First-principles data

According to DFT (r2SCAN), WMo5N6 in R32 has an a-axis lattice constant of 4.958 Å and a length of lattice vector c of 17.08 Å.
At the DFT (r2SCAN) level, substitutional S on the Se site (SSe) in Cd1 Cs1 Cu1 Se2 in Cmme, No. 67 (1 of 12 replaced) shows an a-axis lattice constant of 6.667 Å, a cell parameter along the b axis of 14.67 Å, a length of lattice vector c of 6.090 Å, a mean separation between the doped site and its nearest neighbour (NN) of 2.135 Å and an atomic volume change ΔΩ/Ω_0 of -0.902 %.
According to DFT (r2SCAN), Ti2VAu in P42/mmc has an a-axis lattice constant of 5.003 Å and a length of lattice vector c of 4.983 Å.
According to DFT (r2SCAN), substitutional Ag on the Li site (AgLi) in Fe1 La2 Li1 O6 in R-3, No. 148 (1 of 4 replaced) (remark: not the ground state) has an a-axis lattice constant of 5.534 Å, a length of lattice vector c of 13.21 Å, a ⟨d_NN⟩ (dopant site, 6-fold coordination) of 2.182 Å and an atomic volume change ΔΩ/Ω_0 of 4.167 %.
According to DFT (r2SCAN), substitutional Se on the As site (SeAs) in As3 Bi1 Ga4 in P-43m, No. 215 (1 of 12 replaced) has an a-axis lattice constant of 5.866 Å, a ⟨d_NN⟩ (dopant site, 4-fold coordination) of 2.613 Å and an atomic volume change ΔΩ/Ω_0 of 1.310 %.
At the r2SCAN+D3(BJ) level, Ga1 In1 S2 in P63mc, No. 186 shows an a-axis lattice constant of 3.712 Å, a length of lattice vector c of 15.96 Å, a crystal density of 4.336 g/cm³, an average distance from each atom to its closest neighbor of 2.427 Å and a mean interlayer d-spacing of 7.982 Å.
According to DFT (r2SCAN), substitutional Sr on the Ba site (SrBa) (site 2 of 3) in Ba3 La1 O12 Ti4 in P4/mmm, No. 123 (1 of 6 replaced) has an a-axis lattice constant of 5.618 Å, a length of lattice vector c of 7.917 Å, a ⟨d_NN⟩ (dopant site, 12-fold coordination) of 2.759 Å and an atomic volume change ΔΩ/Ω_0 of -0.798 %.
At the DFT (PBEsol) level, Au1 La2 Pd4 Sb3 in P-4m2, No. 115 shows an a-axis lattice constant of 4.535 Å and a length of lattice vector c of 10.54 Å.